* β-silicon nitride, Al(Si)–O(i), charge +1, spin 1, about C1 symmetry, nucleus: Si with 4 N at 1.72 to 1.74 Å, 3.49 Å from the atom with the most spin: HSE06 hybrid DFT (remark: the isotropic part lacks core polarization) smallest-magnitude principal value of the ²⁹Si hyperfine tensor 10.3 MHz, ²⁹Si principal hyperfine coupling constant (intermediate in magnitude) 10.7 MHz, largest-magnitude principal component of A(²⁹Si) 11.1 MHz
* diamond cubic Si (Fd-3m), Ge on Si's site next to Zn on Si's site, charge 0, spin 1, about Cs symmetry, nucleus: Si with 1 Zn at 2.33 Å and 3 Si at 2.34 Å, 3.98 Å from the atom with the most spin: HSE06 hybrid DFT (remark: the ground state is unsure; rough, as it's sensitive to the k-mesh; the isotropic part lacks core polarization) smallest-magnitude principal value of the ²⁹Si hyperfine tensor 9.85 MHz, ²⁹Si principal hyperfine coupling constant (intermediate in magnitude) 9.87 MHz, largest-magnitude principal component of A(²⁹Si) 11.9 MHz
* 4H-silicon carbide, P(Si)–v(Si), 4H polytype, charge -2, spin 1/2, on the hexagonal site of Si and the quasi-cubic site of Si, about C1 symmetry, nucleus: Si with 4 C at 1.83 to 1.90 Å, 1.83 Å from the atom with the most spin: HSE06 hybrid DFT (remark: the isotropic part lacks core polarization) smallest-magnitude principal value of the ²⁹Si hyperfine tensor 32.0 MHz, ²⁹Si principal hyperfine coupling constant (intermediate in magnitude) 32.5 MHz, largest-magnitude principal component of A(²⁹Si) 34.8 MHz
* alpha-quartz silica, B(Si)–Cu(i), charge +1, spin 1/2, about C1 symmetry, nucleus: Si with 4 O at 1.58 to 1.65 Å, 2.78 Å from the atom with the most spin: HSE06 hybrid DFT (remark: the isotropic part lacks core polarization) smallest-magnitude principal value of the ²⁹Si hyperfine tensor 2.09 MHz, ²⁹Si principal hyperfine coupling constant (intermediate in magnitude) 2.78 MHz, largest-magnitude principal component of A(²⁹Si) 4.25 MHz